{"formula": "Rh3Sn", "sg": "Pm-3m, cubic", "xc": "LDA (VWN)", "density of electronic states g(E) within roughly 0.2 eV on either side of the Fermi level [states/eV per atom]": 1.116, "average band velocity magnitude at EF [10⁵ m/s]": 3.103}
{"formula": "HfZrMoAu", "sg": "P4mm, tetragonal", "xc": "TPSS", "density of electronic states g(E) within roughly 0.2 eV on either side of the Fermi level [states/eV per atom]": 0.758, "average band velocity magnitude at EF [10⁵ m/s]": 4.113}
{"formula": "Mo2Pd5Ir", "sg": "Amm2, orthorhombic", "case": "[100], [001] shear strain component = +3.38%", "xc": "r2SCAN+SOC", "density of electronic states g(E) within roughly 0.2 eV on either side of the Fermi level [states/eV per atom]": 0.726, "energy difference ΔE with respect to the unstrained lattice [meV per atom]": 3.965, "stress in shear [GPa]": 2.553}
{"formula": "InGa4AsSb4", "sg": "R3m, rhombohedral", "xc": "AM05", "density of electronic states g(E) within roughly 0.2 eV on either side of the Fermi level [states/eV per atom]": 0.043}
{"formula": "Mg2HfTaN4", "sg": "P2/m", "xc": "r2SCAN", "density of electronic states g(E) within roughly 0.2 eV on either side of the Fermi level [states/eV per atom]": 0.193}
{"formula": "Sr2Pt3Ge", "sg": "R-3m", "xc": "PBEsol+SOC", "density of electronic states g(E) within roughly 0.2 eV on either side of the Fermi level [states/eV per atom]": 0.502}
{"formula": "Ta2TiSi2C5", "sg": "P3m1, trigonal", "case": "biaxially strained by -4.5% in the (11-20) plane, cell otherwise fixed", "xc": "r2SCAN+rVV10+SOC", "density of electronic states g(E) within roughly 0.2 eV on either side of the Fermi level [states/eV per atom]": 0.264}
{"formula": "LuTe", "sg": "P4/nmm, tetragonal", "xc": "r2SCAN", "density of electronic states g(E) within roughly 0.2 eV on either side of the Fermi level [states/eV per atom]": 0.498, "average band velocity magnitude at EF [10⁵ m/s]": 4.987, "orientationally averaged unscreened plasma frequency [eV]": 3.744, "unscreened plasma energy in the basal plane [eV]": 4.357, "Drude plasma frequency for light polarized along c [eV]": 2.017, "ρ0λ averaged over transport directions [10⁻¹⁶ Ω m²]": 20.10}